{"compound": "D019 Fe3Ge(10-10) surface", "system": "thickness t = 8.8 Å", "method": "PBEsol+DMFT", "largest local d moment surviving at long times in the paramagnet [Bohr magnetons]": 2.162, "largest instantaneous d-shell moment m_inst [Bohr magnetons]": 2.518}
{"compound": "Ti3Pd2Al2", "space_group": "R-3m", "system": "neutral Al-on-Ti antisite (next to 6 Al, 4 Pd and 4 Ti), 28-atom cell", "method": "PBEsol+DMFT", "largest local d moment surviving at long times in the paramagnet [Bohr magnetons]": 0.689, "largest instantaneous d-shell moment m_inst [Bohr magnetons]": 1.750}